Simulation summary

Sr3Al2Ge4 (space group C2/m), thallium dopant on an aluminum site, 1 in 6 | PET-OMAD-S (machine-learned potential) | energy of substitution 0.84 eV
CaGa3Al (space group I4mm), Ge substituting for Al, 1 in 9 | HSE06 | energy of substitution 0.17 eV